formula, system, theory, remark, result
the aqueous cleavage of the Al-P bond of Al(OH)2(H2O)-PH2 (a cluster model of AlP) by HF, "3 further explicit waters, etchant at 1 mol/L, a path on which the metal first binds the new group", ωB97M-V/SMD//B3LYP-D4, "this method missed its lab check; the metal has fewer neighbors than in many solids, so may react far more easily than its film; the metal may hold too few waters; ωB97M-V's barriers on metals are below measured ones", "Gibbs energy barrier at 25 °C (largest rise from the reactants or any minimum reached first) 45.7 kJ/mol; log10 of the Eyring rate per bond in s⁻¹ (25 °C, 1 mol/L of etchant) 4.8"
Si–H bond of the cluster SiH2(NH2)–H (hydrogen-rich nitride/polysilazane model) oxidized by aqueous H2O2, "microsolvated by 3 additional H2O, c(etchant) = 1 mol/L, oxidation in multiple steps", ωB97M-V/SMD//B3LYP-D4, "this method missed its lab check; probably overstates the barrier, as another protonated group would leave first; probably too high, as this functional overestimates saddles with a long O-O bond", "Gibbs energy barrier at 25 °C (largest rise from the reactants or any minimum reached first) 97.8 kJ/mol; log10 of the Eyring rate per bond in s⁻¹ (25 °C, 1 mol/L of etchant) -4.3; log10 of the second-order Eyring rate constant per bond in L mol⁻¹ s⁻¹ (25 °C, dilute limit) -0.7"
Ge–O bond cleavage in Ge(OH)F2-OSiH3 (a cluster model of SiGe oxide) by HCl in aqueous solution, "3 additional explicit water molecules, 1 M preassociated etchant, associative pathway", ωB97M-V/SMD//B3LYP-D4, "this method missed its lab check; another path, with a much lower barrier, may be taken instead", "Gibbs energy barrier at 25 °C (largest rise from the reactants or any minimum reached first) 33.3 kJ/mol; log10 of the Eyring rate per bond in s⁻¹ (25 °C, 1 mol/L of preassociated etchant) 7.0"
Si–Ge scission in SiGe by F⁻(aq) with NH4⁺(aq) (cluster model: Si(GeH3)3-GeH3), "3 additional explicit water molecules, 1 M preassociated etchant, associative pathway", LC-ωPBE-D3(BJ)/SMD//B3LYP-D4, this method missed its lab check; ωB97M-V's barriers for Ge and SiGe are far above those from measured etch rates, "Gibbs energy barrier at 25 °C (largest rise from the reactants or any minimum reached first) 137.8 kJ/mol; log10 of the Eyring rate per bond in s⁻¹ (25 °C, 1 mol/L of preassociated etchant) -11.4"
Si-Ge bond oxidation in an aqueous medium with H2O2 as the oxidizing agent (SiGe represented by a SiF3-Ge(GeH3)3 cluster), "microsolvated by 3 additional H2O, c(etchant) = 1 mol/L, oxidation in multiple steps", ωB97M-V/C-PCM//B3LYP-D4, this method missed its lab check; ωB97M-V's barriers for Ge and SiGe are far above those from measured etch rates, "Gibbs energy barrier at 25 °C (largest rise from the reactants or any minimum reached first) 73.3 kJ/mol; log10 of the Eyring rate per bond in s⁻¹ (25 °C, 1 mol/L of etchant) -0.1"
the aqueous cleavage of the Si-O bond of Si(OH)3-OAl(OH)2(H2O) (a cluster model of a silicate of Al) by HF, "3 further explicit waters, etchant at 1 mol/L, associative path", PBE0-D3(BJ)/SMD//B3LYP-D4, "this method missed its lab check; the metal has fewer neighbors than in many solids, so may react far more easily than its film; the metal may hold too few waters; forms with a further bridge, which can be much lower, were left out", "Gibbs energy barrier at 25 °C (largest rise from the reactants or any minimum reached first) 54.0 kJ/mol; log10 of the Eyring rate per bond in s⁻¹ (25 °C, 1 mol/L of etchant) 3.3"
the aqueous oxidation of the Si-H bond of Si(SiH3)(OH)2-H (a cluster model of silicon) by H2O2 with HCl, "3 further explicit waters, etchant at 1 mol/L, its parts already together, an alternative to the lowest path found, one-step oxidation", PBE0-D3(BJ)/SMD//B3LYP-D4, this method missed its lab check, Gibbs energy barrier at 25 °C (largest rise from the reactants or any minimum reached first) 95.2 kJ/mol
aqueous cleavage of the Si-N bond of Si(SiH3)3-NHSiH3 (a cluster model of silicon-rich nitride) by water, "associative route in pure H₂O, 3 explicit waters in addition to the reactants", PBE0-D3(BJ)/SMD//B3LYP-D4, this method missed its lab check; ωB97M-V's Si-N barriers are far below those from measured etch rates, "Gibbs energy barrier at 25 °C (largest rise from the reactants or any minimum reached first) 95.0 kJ/mol; log10 of the Eyring rate per bond in s⁻¹ (25 °C, in pure water) -3.9"
"NH3-assisted Si(NH2)(OH)2-NHSiH3 + H2O reaction (aqueous Si–N cleavage, silicon nitride cluster model)", "1 M etchant, 3 more waters treated explicitly, associative channel", ωB97M-V/C-PCM//B3LYP-D4, this method missed its lab check; ωB97M-V's Si-N barriers are far below those from measured etch rates, "Gibbs energy barrier at 25 °C (largest rise from the reactants or any minimum reached first) 60.4 kJ/mol; log10 of the Eyring rate per bond in s⁻¹ (25 °C, 1 mol/L of etchant) 2.2"
the aqueous cleavage of the Si-O bond of SiF3-OSiH3 (a cluster model of SiO2) by HF, "2 further explicit waters, etchant at 1 mol/L, associative path", DLPNO-CCSD(T)/CBS//B3LYP-D4 plus ωB97M-V/SMD solvation, this method missed its lab check, "Gibbs energy barrier at 25 °C (largest rise from the reactants or any minimum reached first) 58.5 kJ/mol; log10 of the Eyring rate per bond in s⁻¹ (25 °C, 1 mol/L of etchant) 2.5"
the aqueous cleavage of the Ge-Ge bond of GeH2(GeH3)-GeH3 (a cluster model of germanium) by OH⁻, "no further explicit waters, etchant at 1 mol/L, an alternative to the lowest path found, direct path with no adduct", ωB97M-V/SMD//B3LYP-D4, this method missed its lab check; with so few waters the barrier may be far off; ωB97M-V's barriers for Ge and SiGe are far above those from measured etch rates, Gibbs energy barrier at 25 °C (largest rise from the reactants or any minimum reached first) 75.6 kJ/mol
the aqueous cleavage of the Si-O bond of Si(CH2CH2CF3)(CH3)2-OSiH3 (a cluster model of a silylated oxide or low-k film) by HF, "3 further explicit waters, etchant at 1 mol/L, associative path", r²SCAN-D4/SMD//B3LYP-D4, this method missed its lab check, "Gibbs energy barrier at 25 °C (largest rise from the reactants or any minimum reached first) 102.3 kJ/mol; log10 of the Eyring rate per bond in s⁻¹ (25 °C, 1 mol/L of etchant) -5.1"
scission of the Si-N bond of Si(OH)3-NHSi(NH2)3 (a Si3N4 model cluster) by OH⁻ in aqueous solution, "with 3 extra explicit water molecules and 1 M etchant, via an associative route other than the lowest route identified", ωB97M-V/SMD//B3LYP-D4, this method missed its lab check; ωB97M-V's Si-N barriers are far below those from measured etch rates, Gibbs energy barrier at 25 °C (largest rise from the reactants or any minimum reached first) 55.3 kJ/mol
aqueous cleavage of the Si-H bond in SiH(NH2)2-H (cluster model of H-rich nitride or polysilazane) by HF2⁻, "1 M etchant, 3 more waters treated explicitly, associative channel", PBE0-D3(BJ)/SMD//B3LYP-D4, "this method missed its lab check; probably overstates the barrier, as another protonated group would leave first", "Gibbs energy barrier at 25 °C (largest rise from the reactants or any minimum reached first) 84.5 kJ/mol; log10 of the Eyring rate per bond in s⁻¹ (25 °C, 1 mol/L of etchant) -2.0"
aqueous-phase rupture of the Si–O linkage by HF in gallium silicate modeled as the cluster Si(OH)3-OGa(OH)2(H2O), "1 M etchant, 3 more waters treated explicitly, associative channel", PBE0-D3(BJ)/SMD//B3LYP-D4, "this method missed its lab check; the metal has fewer neighbors than in many solids, so may react far more easily than its film; the metal may hold too few waters; forms with a further bridge, which can be much lower, were left out", "Gibbs energy barrier at 25 °C (largest rise from the reactants or any minimum reached first) 39.8 kJ/mol; log10 of the Eyring rate per bond in s⁻¹ (25 °C, 1 mol/L of etchant) 5.8"
Ge-Si bond breaking by H2O in the water-solvated Ge(SiH3)(OH)F-SiH3 cluster model of SiGe, "pure water, 3 explicit water molecules added, direct adduct-free alternative to the lowest pathway identified", PBE0-D3(BJ)/SMD//B3LYP-D4, this method missed its lab check; ωB97M-V's barriers for Ge and SiGe are far above those from measured etch rates, Gibbs energy barrier at 25 °C (largest rise from the reactants or any minimum reached first) 149.8 kJ/mol